Sn2Ru [I4/mcm, no. 140] by r2SCAN -> relative increase in electrical resistivity with temperature at room temperature 0.35 % per K, ρ(77 K) 3.9 μΩ-cm, 8 nm wire resistivity at room temperature along the best of three axes 31 μΩ-cm, current-weighted carrier mean free path ℓ (300 K) 6.2 nm, τ_Drude (300 K) 8.2 fs, electronic thermal conductivity LσT at room temperature (Wiedemann–Franz) 38 W m⁻¹ K⁻¹
Rh3La2Si5 [Ibam, no. 72] by r2SCAN -> relative increase in electrical resistivity with temperature at room temperature 0.37 % per K, ρ(77 K) 18 μΩ-cm, 8 nm wire resistivity at room temperature along the best of three axes 100 μΩ-cm, current-weighted carrier mean free path ℓ (300 K) 2.4 nm, τ_Drude (300 K) 6.4 fs, electronic thermal conductivity LσT at room temperature (Wiedemann–Franz) 6.4 W m⁻¹ K⁻¹
LaPd2Al3 [P6/mmm] by r2SCAN -> relative increase in electrical resistivity with temperature at room temperature 0.36 % per K, ρ(77 K) 2.5 μΩ-cm, 8 nm wire resistivity at room temperature along the best of three axes 27 μΩ-cm, current-weighted carrier mean free path ℓ (300 K) 9.0 nm, τ_Drude (300 K) 10 fs, electronic thermal conductivity LσT at room temperature (Wiedemann–Franz) 47 W m⁻¹ K⁻¹
CuSmSb2 [P4/nmm, no. 129] by r2SCAN -> relative increase in electrical resistivity with temperature at room temperature 0.35 % per K, ρ(77 K) 4.2 μΩ-cm, 8 nm wire resistivity at room temperature along the best of three axes 36 μΩ-cm, current-weighted carrier mean free path ℓ (300 K) 9.5 nm, τ_Drude (300 K) 8.9 fs, electronic thermal conductivity LσT at room temperature (Wiedemann–Franz) 34 W m⁻¹ K⁻¹
RhYGe [Pnma, no. 62] by r2SCAN -> relative increase in electrical resistivity with temperature at room temperature 0.35 % per K, ρ(77 K) 8.8 μΩ-cm, 8 nm wire resistivity at room temperature along the best of three axes 51 μΩ-cm, current-weighted carrier mean free path ℓ (300 K) 5.2 nm, τ_Drude (300 K) 11 fs, electronic thermal conductivity LσT at room temperature (Wiedemann–Franz) 15 W m⁻¹ K⁻¹
PbPdCa [P-62m, no. 189] by PBEsol + SOC -> relative increase in electrical resistivity with temperature at room temperature 0.34 % per K, ρ(77 K) 9.4 μΩ-cm, 8 nm wire resistivity at room temperature along the best of three axes 63 μΩ-cm, current-weighted carrier mean free path ℓ (300 K) 6.5 nm, τ_Drude (300 K) 12 fs, electronic thermal conductivity LσT at room temperature (Wiedemann–Franz) 17 W m⁻¹ K⁻¹
Sc6Te2S [C2/m, no. 12] by r2SCAN -> relative increase in electrical resistivity with temperature at room temperature 0.37 % per K, ρ(77 K) 13 μΩ-cm, 8 nm wire resistivity at room temperature along the best of three axes 67 μΩ-cm, current-weighted carrier mean free path ℓ (300 K) 3.4 nm, τ_Drude (300 K) 11 fs, electronic thermal conductivity LσT at room temperature (Wiedemann–Franz) 8.5 W m⁻¹ K⁻¹
γ′-AlCu3 by r2SCAN -> relative increase in electrical resistivity with temperature at room temperature 0.37 % per K, ρ(77 K) 0.62 μΩ-cm, 8 nm wire resistivity at room temperature along the best of three axes 13 μΩ-cm, current-weighted carrier mean free path ℓ (300 K) 19 nm, τ_Drude (300 K) 16 fs, electronic thermal conductivity LσT at room temperature (Wiedemann–Franz) 170 W m⁻¹ K⁻¹
ZrGa [I41/amd] by r2SCAN -> relative increase in electrical resistivity with temperature at room temperature 0.36 % per K, ρ(77 K) 4.9 μΩ-cm, 8 nm wire resistivity at room temperature along the best of three axes 43 μΩ-cm, current-weighted carrier mean free path ℓ (300 K) 6.7 nm, τ_Drude (300 K) 14 fs, electronic thermal conductivity LσT at room temperature (Wiedemann–Franz) 23 W m⁻¹ K⁻¹
Ta2ZrN [P4/nmm, no. 129] by PBEsol + SOC -> relative increase in electrical resistivity with temperature at room temperature 0.37 % per K, ρ(77 K) 5.1 μΩ-cm, 8 nm wire resistivity at room temperature along the best of three axes 39 μΩ-cm, current-weighted carrier mean free path ℓ (300 K) 4.3 nm, τ_Drude (300 K) 8.5 fs, electronic thermal conductivity LσT at room temperature (Wiedemann–Franz) 23 W m⁻¹ K⁻¹
Al3Ni2Y [P6/mmm, no. 191] by r2SCAN -> relative increase in electrical resistivity with temperature at room temperature 0.38 % per K, ρ(77 K) 1.8 μΩ-cm, 8 nm wire resistivity at room temperature along the best of three axes 19 μΩ-cm, current-weighted carrier mean free path ℓ (300 K) 13 nm, τ_Drude (300 K) 21 fs, electronic thermal conductivity LσT at room temperature (Wiedemann–Franz) 50 W m⁻¹ K⁻¹
body-centered cubic Ta by PBEsol + SOC -> relative increase in electrical resistivity with temperature at room temperature 0.35 % per K, ρ(77 K) 2.5 μΩ-cm, 8 nm wire resistivity at room temperature along the best of three axes 19 μΩ-cm, current-weighted carrier mean free path ℓ (300 K) 3.5 nm, τ_Drude (300 K) 4.7 fs, electronic thermal conductivity LσT at room temperature (Wiedemann–Franz) 56 W m⁻¹ K⁻¹